Computed values

At the r2SCAN meta-GGA level, NdN (space group Fm-3m) (no spin) shows a ΔE_f of -1.6 eV per atom. When NdN (NaCl type, Fm-3m) is measured, the formation enthalpy is -73 kcal/mol, or -1.58 eV/atom.